First-principles data

VASP (PBE) predicts that 4H-GaN with a thickness of 30 µm and a doping density of 2 × 10^15 cm^-3 has a breakdown voltage of 3860 V, a log10 of the tunnelling current at breakdown of -1.03 A/cm², a field at which electrons ionise 10⁴ times per cm of 2.71 MV/cm and a holes' ionisation threshold of 2.98 eV.

VASP (PBE) gives 10 µm of 3C-SiC, doped to 2e15 cm⁻³ a breakdown voltage of 759 V, a peak field at breakdown of 0.935 MV/cm and a field at which electrons ionise 10⁴ times per cm of 1.08 MV/cm.

VASP (PBE) gives a 10-µm-thick 3C-C drift layer doped to 1 × 10¹⁶ cm⁻³ a breakdown voltage of 1310 V and an electrons' drift velocity at breakdown of 1.65 10⁷ cm/s.

VASP (mBJ) predicts that a cubic (3C) AlGaN2 layer with a thickness of 20 µm and a doping density of 4 × 10¹⁵ cm⁻³ has a breakdown voltage of 5530 V, a peak field at breakdown of 3.59 MV/cm, a log10 of the tunnelling current at breakdown of -12 A/cm² and a field at which electrons ionise 10⁴ times per cm of 4.12 MV/cm.

VASP (mBJ) gives a 1.1 µm layer of doped (1 × 10¹⁵/cm³) GaAs a breakdown voltage of 36.1 V, an electrons' drift velocity at breakdown of 0.500 10⁷ cm/s and a field at which holes ionise 10⁴ times per cm of 0.341 MV/cm.

VASP (mBJ) predicts that 2H-AlGaN2 (thickness 5 µm, doping 1E17 cm⁻³) has a breakdown voltage of 1190 V, a peak field at breakdown of 7.00 MV/cm, a log10 of the tunnelling current at breakdown of -3.52 A/cm² and a holes' ionisation threshold of 5.68 eV.

Quantum ESPRESSO (PBE) gives 5 µm of 2H-AlN, doped to 7e15 cm⁻³ a breakdown voltage of 2450 V, a peak field at breakdown of 5.26 MV/cm, a log10 of the tunnelling current at breakdown of -5.83 A/cm² and an electrons' drift velocity at breakdown of 0.892 10⁷ cm/s.

Quantum ESPRESSO (PBE) gives a layer of wurtzite-phase Al3GaN4 10 micrometres thick containing 8 × 10¹⁵ dopants per cubic centimetre a breakdown voltage of 3090 V, a peak field at breakdown of 3.94 MV/cm, a log10 of the tunnelling current at breakdown of -6.82 A/cm², a field at which electrons ionise 10⁴ times per cm of 5.21 MV/cm and an electrons' drift velocity at breakdown of 0.955 10⁷ cm/s.